Computed values

Formula, Symmetry, System, Theory, Lattice thermal conductivity within one 100 nm grain (a) [W/(m K)], Lattice thermal conductivity within one 100 nm grain (b) [W/(m K)], Lattice thermal conductivity within one 100 nm grain (c) [W/(m K)]
FeO7P2Pb, P2_1/c, at 300 K, r2SCAN+U, 0.93, 1.3, 0.86